Calculated properties

Formula & Space group & Case & Method & Remark & Result \\
\hline
tetragonal Al4CuRh & I422, No. 97 & (1 0 0) face, 9.0 Å thick & GGA-PBE & - & work function 4.3 eV \\
monoclinic Co4ZrCaSi4 & C2/m, No. 12 & (0 1 0) face, 5.7 Å thick & PW91 & - & work function 3.9 eV \\
HfZrN2 & I41/amd & neutral N vacancy, 32-atom cell, from the pure elements & PET-OMat-S (machine-learned potential) & - & E_f 3.3 eV \\
Au2Ti & - & (001)-cut slab, with a thickness of about 13 Å & r²SCAN & - & D(E) averaged from about 0.2 eV below to about 0.2 eV above EF 0.767 states/eV per atom; largest local magnetic moment (spin contribution) 0.713 μ_B \\
purple plague (Al2Au) & - & (1 1 1) face, 6.9 Å thick & r²SCAN & - & D(E) averaged from about 0.2 eV below to about 0.2 eV above EF 0.567 states/eV per atom \\
monoclinic SnHfS2Se2 & P2/m, No. 10 & two-dimensional structure, 1L & LDA & - & D(E) averaged from about 0.2 eV below to about 0.2 eV above EF 0.199 states/eV per atom \\
NbWAl6 & P4/mmm & Zn substituting for Al (next to 8 Al and 4 W), 8.33% Zn & r²SCAN & - & lattice parameter a 3.805 Å; c 8.409 Å; average of the 12 shortest interatomic distances from the doping site 2.766 Å; ΔV_atom/V_atom -0.596 % \\
Hf2CSn MAX phase & - & B_C, 1 of 8 replaced & MACE-MPA-0 (machine-learned potential) & - & energy of substitution 1.1 eV \\
cubic CdLi & Fd-3m, No. 227 & (3 1 1) face, 7.8 Å thick & PBE+D3(BJ) & - & work function 3.5 eV \\
GeSSe & - & two-dimensional structure & GGA-PBE & - & D(E) averaged from about 0.4 eV below to about 0.4 eV above EF 0.181 states/eV per atom \\
rhombohedral WHfLiNaO6 & R3, No. 146 & - & GGA-PBE & doubtful & me* 0.86 m0 \\
rhombohedral FeMnBi2O6 & R3, No. 146 & - & MS2 & doubtful: the run may have ended in a false, metastable or unconverged electronic or spin state & largest local magnetic moment (spin contribution) 2.802 μ_B \\
AlB4Sb5 & Cm & P substituting for Sb (site 2 of 5), 1 in 15 & GGA-PBE & - & energy of substitution -0.6 eV \\
Na2S & Pnma & Cd substituting for Na (3-fold site), 1 in 16 & revPBE & doubtful: it includes the strain energy of another functional's geometry & energy of substitution 1.9 eV \\
monoclinic InBi2SbTe6 & Cm, No. 8 & neutral V_Te (site 1 of 6), 30-site supercell, all Δμ = 0 relative to the elemental phases & PET-OMat-S (machine-learned potential) & doubtful: it includes the strain energy of another functional's geometry & E_f 0.7 eV \\
orthorhombic ordered TiGa0.5Al0.5 & Pmmm, No. 47 & - & GGA-PBE & - & D(E) averaged from about 0.4 eV below to about 0.4 eV above EF 0.818 states/eV per atom \\
body-centered cubic Li & - & neutral H_i, 54-site supercell, all Δμ = 0 relative to the elemental phases & GGA-PBE & doubtful: it includes the strain energy of another functional's geometry & E_f -0.5 eV \\
rhombohedral ordered Ga0.2Al0.8P & R3m, No. 160 & - & SCAN & - & calculated minimum direct band gap 2.433 eV \\
rhombohedral GaLiSe2 & R3m, No. 160 & (11-20) face, 10.1 Å thick & optB88-vdW & doubtful: it includes the strain energy of another functional's geometry & surface energy γ 0.4 J/m^2 \\
Laves phase Bi2Cs & Fd-3m, No. 227 & - & r²SCAN & doubtful & D(E) averaged from about 0.4 eV below to about 0.4 eV above EF 0.331 states/eV per atom \\
Hf2Ta3C5 & Immm & - & GGA-PBEsol & - & lattice parameter a 3.182 Å; lattice parameter b 4.503 Å; c 15.91 Å \\
rhombohedral Ge2C3 & R3m, No. 160 & two-dimensional structure, 1L & SevenNet-l3i5 (machine-learned potential) & doubtful: it includes the strain energy of another functional's geometry & enthalpy of formation 0.9 eV/atom \\
trigonal Si3CGe2 & P3m1, No. 156 & Sb_Ge (site 1 of 2), 1 of 8 replaced & GGA-PBEsol & - & lattice parameter a 3.674 Å; c 9.101 Å; average of the 4 shortest interatomic distances from the doping site 2.508 Å; ΔV_atom/V_atom 2.566 % \\
rhombohedral AlGa3PAs3 & R3m, No. 160 & (11-20) face, 4.0 Å thick & GGA-PBEsol & - & surface energy γ 0.6 J/m^2 \\